Simulation summary

compound	system	functional	remark	result
W(110) (clean surface)	(cyclopentadienyl)tris(dimethylamido)hafnium adsorbed on a full inhibitor layer of aniline (bound by aniline → C6H6N* + ½ H2; 2.0 per nm²), 1.48 nm² cell	transition-state theory on rev-vdW-DF2//r2SCAN+rVV10	not checked against measurements; its electronic state is in doubt; with estimated vibrations	Arrhenius E_a for molecular desorption at 250 °C 0.84 eV; log10 of the molecular desorption rate constant in s⁻¹ at 150 °C 9.1; log10 of the molecular desorption rate constant in s⁻¹ at 250 °C 11.0; log10 of the molecular desorption rate constant in s⁻¹ at 350 °C 12.3
methylated amorphous SiO2 (a model of SiOCH), with 2.8 Si-CH3 and 1.4 OH per nm²	2,2,6,6-tetramethyl-3,5-heptanedione (enol) adsorbed, 1.45 nm² cell	transition-state theory on rev-vdW-DF2//r2SCAN+rVV10	not checked against measurements; one patch of a glass that a learned potential made; the slab may have a lower form	Arrhenius E_a for molecular desorption at 250 °C 0.89 eV; log10 of the molecular desorption rate constant in s⁻¹ at 150 °C 8.2; log10 of the molecular desorption rate constant in s⁻¹ at 250 °C 10.3; log10 of the molecular desorption rate constant in s⁻¹ at 350 °C 11.6; log10 of the molecular desorption rate constant in s⁻¹ at 450 °C 12.6
Cu2O(100) with 5.6 bridging OH per nm² (a model of copper's native oxide)	trichloro(cyclopentadienyl)hafnium adsorbed, 1.43 nm² cell	transition-state theory on rev-vdW-DF2//r2SCAN+rVV10	not checked against measurements; includes a rearrangement of the surface	Arrhenius E_a for molecular desorption at 250 °C 0.95 eV; log10 of the molecular desorption rate constant in s⁻¹ at 150 °C 7.0; log10 of the molecular desorption rate constant in s⁻¹ at 250 °C 9.2; log10 of the molecular desorption rate constant in s⁻¹ at 350 °C 10.7; log10 of the molecular desorption rate constant in s⁻¹ at 450 °C 11.7
amorphous Al2O3 with 7.2 OH/nm²	isopropoxodimethylaluminium adsorbed on a full inhibitor layer of (dimethylamino)trimethylsilane (bound by SiMe3(NMe2) + H* → SiC3H9* + C2H7N; 2.7 per nm²), less one molecule per cell,, 1.11 nm² cell	transition-state theory on ωB97M-V//r2SCAN+rVV10	not checked against measurements; one patch of a glass that a learned potential made; the slab has a lower form; with estimated vibrations	Arrhenius E_a for molecular desorption at 250 °C 2.28 eV; log10 of the molecular desorption rate constant in s⁻¹ at 150 °C -6.5; log10 of the molecular desorption rate constant in s⁻¹ at 250 °C -1.3; log10 of the molecular desorption rate constant in s⁻¹ at 350 °C 2.2